[r2SCAN] monoclinic Mg2CdZn2O5 [C2, #5], neutral oxygen vacancy (next to 2 Mg and 2 Zn), vs. pure elements, 30 atoms/cell: formation energy = 5.11 eV
[HSE06] triclinic La2ScFeO6 [P-1, #2], neutral oxygen vacancy (site 2 of 3), vs. pure elements, 30 atoms/cell (remark: not the ground state; doubtful: it includes the strain energy of another functional's geometry): formation energy = 5.21 eV